Simulation summary

r2SCAN meta-GGA predicts that interstitial B (Bᵢ) diffusion in cubic W [Im-3m, No. 229] (at the highest saddle for diffusion in three dimensions, B next to 4 W) has a vibrational energy ħω of B in the fixed host (lower of two modes across the path) of 99 meV and a vibrational energy ħω of B in the fixed host (higher of two modes across the path) of 99 meV.
DFT (PBEsol) predicts that randomly placed interstitial C atoms in Cu [Fm-3m] (5.8 per 100 lattice sites) has a root-mean-square displacement of the atoms from their lattice sites of 0.08 Å, a largest principal strain against the perfect crystal at equal volume (in any cell, uncertain by up to 2 points) of 0.4 % and a mean number of Cu neighbors of an interstitial of 6.